Computed values

formula	case	method	result
Mg-substituted wurtzite ZnO (25% of all cation sites) with substitution limited to every second c-plane cation layer	Zn<sub>36</sub>Mg<sub>12</sub>O<sub>48</sub> supercell, cell shape and volume relaxed to zero stress	r2SCAN+rVV10	mean net Bader charge of Zn 1.28 e; mean net Bader charge of Mg 1.74 e; mean net Bader charge of O -1.39 e
wurtzite-structure ZnO containing 4.17 at.% lithium and 4.17 at.% scandium relative to total cations	fully relaxed, single Zn<sub>44</sub>Li<sub>2</sub>Sc<sub>2</sub>O<sub>48</sub> SQS	r2SCAN+rVV10	mean net Bader charge of Zn 1.29 e; mean net Bader charge of Li 0.89 e; mean net Bader charge of Sc 2.02 e; mean net Bader charge of O -1.30 e
wurtzite ZnO with Li on 25% of the cation sites and Ga on 25% of the cation sites	stress-free, one quasi-random Zn24Li12Ga12O48 cell	r2SCAN+rVV10	mean net Bader charge of Zn 1.28 e; mean net Bader charge of Li 0.89 e; mean net Bader charge of Ga 1.90 e; mean net Bader charge of O -1.34 e
wurtzite ZnO with Li on 8.33% of the cation sites and compensating vacancies on 4.17% of the O sites	stress-free, one quasi-random Zn44Li4O46 cell	r2SCAN+rVV10	mean net Bader charge of Zn 1.28 e; mean net Bader charge of Li 0.89 e; mean net Bader charge of O -1.30 e
random zinc-blende Zn0.5Cd0.5Se alloy	-	r2SCAN	mean Bader charge per Zn atom 0.84 e; mean Bader charge per Cd atom 0.81 e; mean Bader charge per Se atom -0.83 e
antipolar orthorhombic (Pbca) ZrO2 with Zn on 9.38% of the cation sites and compensating vacancies on 4.69% of the O sites	stress-free, one quasi-random Zr29Zn3O61 cell	r2SCAN+rVV10	mean net Bader charge of Zn 1.37 e; mean net Bader charge of Zr 2.68 e; mean net Bader charge of O -1.34 e
cubic zinc-blende ZnO with 41.7% of the cations substituted by Be	fully relaxed, single Zn<sub>28</sub>Be<sub>20</sub>O<sub>48</sub> SQS	r2SCAN+rVV10	mean net Bader charge of Zn 1.27 e; mean net Bader charge of Be 1.76 e; mean net Bader charge of O -1.48 e
wurtzite ZnO with Be on 25% of the cation sites	(0001) film at +1% biaxial strain, one quasi-random Zn36Be12O48 cell	r2SCAN+rVV10	mean net Bader charge of Zn 1.29 e; mean net Bader charge of Be 1.76 e; mean net Bader charge of O -1.41 e